Calculated properties

Task: estimate the transition-state theory with Eckart tunneling on ωB97M-V//ωB97X-D3(BJ) result for the ligand exchange Sb(N(CH3)2)3 + Al(CH3)3 → Sb(N(CH3)2)2(CH3) + Al(N(CH3)2)(CH3)2 in the gas phase (remark: not checked against measurements; overstated, as the saddle lies below the reactants).
Answer: log₁₀ of the rate coefficient in cm³ molecule⁻¹ s⁻¹ at 100 °C in the high-pressure limit -15.5, log₁₀ of the rate coefficient in cm³ molecule⁻¹ s⁻¹ at 200 °C in the high-pressure limit -15.6, log₁₀ of the rate coefficient in cm³ molecule⁻¹ s⁻¹ at 300 °C in the high-pressure limit -15.6 and log₁₀ of the rate coefficient in cm³ molecule⁻¹ s⁻¹ at 400 °C in the high-pressure limit -15.6

Task: estimate the r²SCAN result for Pt on Si's site near the interface of SiO2 on Si(001) (model 3) (3.4 Å into the Si from interface 1) (remark: one site in one model).
Answer: ε(0/-1) − E_VBM, Si 0.61 eV

Task: estimate the rev-vdW-DF2 result for the reaction SiH3Cl* → SiH3* + Cl* on Si-terminated CoSi2(111) precovered with 2.7 Me-amd per nm² (1.49 nm² cell, Me-amd: N,N'-dimethylacetamidinate) (remark: this method missed its lab check on clean surfaces' barriers; the layer has a lower arrangement that the search missed; the saddle is mainly another motion than the bond's breaking; the clean surface's cell may differ in width; it binds differently on the clean surface).
Answer: change in transition-state energy from the clean surface, with both energies relative to the gas -0.23 eV

Task: estimate the optB88-vdW//rev-vdW-DF2 result for the gas–solid reaction TiI4(g) + Si2Cl6(g) + 5 H2(g) -> TiSi2(s) + 6 HCl(g) + 4 HI(g) (remark: this method missed its lab check, putting depositions too far uphill).
Answer: ZPE-uncorrected reaction energy (electronic energies only) 7.97 eV, ΔG_rxn (200 °C, each gas at 1 bar) 5.70 eV, ΔG_rxn (300 °C, each gas at 1 bar) 5.26 eV and ΔG_rxn (400 °C, each gas at 1 bar) 4.82 eV

Task: estimate the PBEsol on r²SCAN+rVV10 geometries result for a (110)-stacked superlattice of perovskite-structured BaTiO3 and BaZrO3 (1 and 1 cation planes in turn, stress-free, space group P4mm, pseudocubic axes a ≤ b) (remark: this method missed its lab check).
Answer: electronic dielectric constant along a 5.48, high-frequency dielectric constant along b 5.48 and c-axis electronic dielectric constant 5.07

Q: What does ωB97X-D3(BJ) give for the reactant complex of the gas-phase oxidative addition Ir(C2H4)Cp + HBr → IrH(C2H4)CpBr (singlet)?
A: The ΔS with respect to the free reactants at 298 K and 1 bar is -141.3 J/(mol K) and the net Hirshfeld charge on the first reactant moiety is -0.21 e.

Q: What does rev-vdW-DF2 give for AlCpCl adsorbed on Al/Ru-terminated RuAl(110) (remark: this method missed its lab check; an adsorbate's ring lies on the surface, and has nearly left its metal; some starts fell apart, so it may be short-lived)?
A: The energy of formation from Al(s), CH4(g), HCl(g) and H2(g) is 1.91 eV.

Task: estimate the ωB97M-V/SMD//B3LYP-D4 with 12 explicit outer waters result for the aqueous equilibrium [WO3(OH)]⁻ + C3H6O3 ⇌ [WO2(C3H4O3)(OH)(H2O)]⁻ (ligand, in any protonation state: L-lactate) (remark: not checked against measurements, and ωB97M-V/SMD's mean absolute error on binding constants is 2.5 log units).
Answer: logarithmic equilibrium constant log K at 25 °C 10.2 and standard Gibbs free energy change for the reaction at 25 °C -58.5 kJ mol⁻¹

Q: What does r²SCAN+rVV10 give for Zn-W co-doped wurtzite GaN with 6.25% Zn and 2.08% W on the cation sites (stress-free, one quasi-random Ga44Zn3WN48 cell, lowest unconstrained path found for polarization reversal in 48 formula units) (remark: not checked against measurements)?
A: The barrier height for polarization switching is 110.1 meV per formula unit.

Q: What does RPBE on r²SCAN geometries give for vacancy-assisted Re migration in RhAl (space group Pm-3m) (on Rh's site, paired with a vacancy of Rh, rich limits set by the pure elements or spontaneous vacancies, ignoring other compounds) (remark: the same calculation in r2SCAN missed its lab check; diffusion in real samples may be far faster)?
A: The activation energy of diffusion with equilibrium vacancies, Rh-rich is 5.79 eV and the activation energy of diffusion with equilibrium vacancies, Al-rich is 4.21 eV.

Q: What does HSE give for La on Al's site next to interstitial O in α-Al2O3 (space group R-3c) (charge -1, spin 1/2, about C1 symmetry, nucleus: O with 3 Al at 1.80 to 1.99 Å and 1 O at 1.87 Å, part of the defect, 1.87 Å from the atom with the most spin) (remark: this charge is never the stable one)?
A: The a_iso(¹⁷O) is -67.0 MHz, the electron–nuclear dipolar coupling constant T for ¹⁷O (A∥ = A_iso + 2T) is -77.9 MHz, the nuclear quadrupole coupling constant of ¹⁷O is -4.71 MHz, the η is 0.64, the Voronoi spin population of the atom is 0.440 electrons and the atomic s spin population ρs (PAW sphere) is 0.011 electrons.

Task: estimate the PBEsol at r²SCAN's lattice result for the B_Si defect in Si2N2O (space group Cmc21) (charge +1, C1 symmetry).
Answer: length of the defect's B-O bond 1.456 angstrom